First-principles data

Crystal, Symmetry, System, Functional, Remark, Result
Ir(111): cyclo[C(CF3)CHC(CF3)OSiHO]* → cyclo[C(CF3)CHC(CF3)OSiO]* + H*, -, -, RPBE//rev-vdW-DF2, the saddle is mainly another motion than the bond's breaking, activation barrier from the adsorbed reactant 0.51 eV
vitreous Al3O3N, -, "reaction Al-N + H2 → Al-H + H-N of one molecule with one Al-N bond, for one 2.04 Å bond picked to give a low-energy transition state, where N bonded to 4 Al (at 107°, 110° and 112° to the bond) is displaced from Al bonded to 1 O and 3 N", transition-state theory on r²SCAN+rVV10, not checked against measurements; a learned potential made the glass; other bonds change too; the search is unsure in glasses with a metal; no tunnelling or back reaction, "log10 of the rate constant in s⁻¹ (once the molecule is beside the bond, 400 °C) 8.2; log10 of the rate per bond in s⁻¹ (in equilibrium with the gas at 1 bar, 400 °C) -3.6; log10 of the rate constant in s⁻¹ (once the molecule is beside the bond, 900 °C) 10.0; log10 of the rate per bond in s⁻¹ (in equilibrium with the gas at 1 bar, 900 °C) 0.8"
two-dimensional NbOCl2 monolayer with the NbOI2-type lattice, -, "at +4% strain along the halogen-bridged axis with the other axis held, uniform polarization reversal at fixed lattice", DFT (PBEsol), not checked against measurements, switching barrier 15.74 meV per 8-atom cell
"heavily hafnium-doped GaAs (F-43m, 1.4×10²¹ dopant atoms/cm³ on 6.25% of the gallium sites)", -, "neutral dopants on a regular lattice, r2SCAN cell of the dopant-free crystal, SOC off", TASK on r²SCAN geometries, not checked against measurements, energy of the conduction valley at L relative to the band edge (undoped host) 0.340 eV; change on doping in the energy of the conduction valley at L relative to the band edge -0.099 eV
zinc-blende AlP, -, "H_i defect, [defect] = 1×10²⁰ cm⁻³, q = -1, ignoring scattering from mobile carriers", r²SCAN + T-matrix and Boltzmann transport, this method missed its lab check on dopants that give free carriers; the defect's scattering is probably a little low, "lattice thermal conductivity at 300 K (with only the defect's force-constant change, as if it had no mass) 48.7 W/(m K)"
SiC, P6_3mc, "substitutional P on the Si site at the C core of the vacancy Frank partial, 4H, 1/4[0001] Burgers vector, ⟨11-20⟩ line, (0001) fault, lowest core configuration found, one defect per 12.3 Å of dislocation line", DFT (r2SCAN), this method missed its lab check in Si, "binding energy to the dislocation (positive if they attract, charge +1) 0.62 eV"
SiGe (F-43m) with Be on 6.25% of the Ge sites (1.5×10²¹ cm⁻³), -, "ordered alloy, periodic array of neutral dopants, at the undoped r2SCAN lattice, no spin-orbit coupling", DFT (r2SCAN), not checked against measurements; the Fermi level is uncertain, Fermi level below the valence band edge 0.695 eV; Fermi level below the conduction band edge 1.347 eV
MoP, P-6m2, "self-supporting film (orientation (10-10), thickness 1.12 nm), thickness: 8 atomic layers, non-equivalent faces, top termination: P, top-side adsorbate: O (ordered, 9.7 atoms/nm²), T = 300 K, J ∥ [1-210]", DFT (r2SCAN), not checked against measurements, ballistic conductance per width 7.00 G₀/nm; ballistic conductance per cross-sectional area 0.484 ×10¹⁵ S/m²; ratio to the bulk's ballistic conductance per area 0.807; ratio to the bulk's conductivity (at the same constant relaxation time) 0.590; ratio to the clean film's ballistic conductance (along the same crystal direction) 0.874
"hydroxylated m-HfO2(-111), OH_t = 2.3 nm⁻² and OH_br = 2.3 nm⁻² (t = terminal, br = bridging)", -, "reaction O-H* + WCl5 → O-WCl4* + HCl (first ligand exchange), A = 1.31 nm² per surface cell", r²SCAN+rVV10, -, length of the new W-O bond in the product 2.22 Å
β-Si3N4(0001) covered with NH2 (6.0 nm⁻²) and NH (6.0 nm⁻²), -, "band of the C-N stretch of N bonded to C and Mo (mixed with the rock of CH3 bonded to C; skeletal bend at C bonded to three C and N; the lower in wavenumber of 2 such; one mode per cell) at the reacting site after the step N-H* + Mo(NtBu)2(NMe2)2 → N-Mo(NtBu)2(NMe2)* + HNMe2, in-plane cell area of 1.5 nm²", r²SCAN+rVV10, such values missed their lab check in r2SCAN+rVV10; the product may have lower forms, harmonic wavenumber 1208 cm-1
"silicon (111) surface, initially bare with a (2×2) adatom and rest-atom structure, with 1.3 × 10¹⁴ Cl atoms/cm² adsorbed", -, surface area of 1.53 nm² per cell, HSE06//r²SCAN+rVV10, r2SCAN+rVV10 missed its lab check on level shifts, shift of the vacuum level from the unmodified surface (against the potential deep in the slab) 0.21 eV
bare AlAs(110) surface, -, "neutral Sn atom on Al's site, A = 1.36 nm² per surface cell", r²SCAN+rVV10, this method missed its lab check, segregation energy from the sixth atomic layer to the top atomic layer (negative if favourable) -1.17 eV; segregation energy from the sixth atomic layer to the second atomic layer (negative if favourable) -0.41 eV; segregation energy from the sixth atomic layer to the third atomic layer (negative if favourable) -0.32 eV; segregation energy from the sixth atomic layer to the fourth atomic layer (negative if favourable) -0.22 eV
amorphous In-Ga-Zn oxide (In:Ga:Zn = 3:2:1), -, "Ga atom (neighbours O at 1.80, 1.82, 1.88 and 1.95 Å; nearest metal In at 2.98 Å; 2.46 Å from the defect) at interstitial H (charge +1; as a hydroxyl; nearest metals Ga at 2.5 Å, In at 2.6 Å, In at 2.7 Å, In at 2.8 Å and In at 2.8 Å)", DFT (r2SCAN), "such values missed their lab check; a learned potential made the glass; the sign means little, as η is near 1", quadrupole coupling C_Q of ⁷¹Ga 23.8 MHz; field-gradient asymmetry η 0.94
"one Hf atom on free-standing monolayer 1T-TiS2 with two S vacancies, one in each face and as close as they can be", -, "where it lands, in a periodic sheet of 46 atoms", r²SCAN+rVV10, -, work function (on the atom's side) 4.96 eV
the aqueous cleavage of the Al-N bond of AlF2(H2O)-NHAl(OH)2(H2O) (a cluster model of AlN) by H2O2 (keeping its O-O bond), -, "3 further explicit waters, etchant at 1 mol/L, a path on which the metal first binds the new group", PBE0-D3(BJ)/SMD//B3LYP-D4, "this method missed its lab check; the change with temperature is unreliable; the metal has fewer neighbors than in many solids, so may react far more easily than its film; the metal may hold too few waters; ωB97M-V's barriers on metals are below measured ones; forms with a further bridge, which can be much lower, were left out", "log10 of the Eyring rate per bond in s⁻¹ (80 °C, 1 mol/L of etchant) 4.1"
"amorphous multicomponent oxide with In, Ga and Zn cations in a mole ratio of 1:1:4", -, "O atom (bonded to 1 In and 3 Zn; 3.11 Å from the defect) at an O vacancy (charge +2; the missing O was bonded to 1 In and 2 Zn; nearest metals Zn at 1.9 Å, Zn at 2.2 Å, Zn at 2.6 Å, In at 3.0 Å and In at 3.4 Å)", LAK on r²SCAN geometries, such values missed their lab check; a learned potential made the glass, quadrupole coupling C_Q of ¹⁷O -1.62 MHz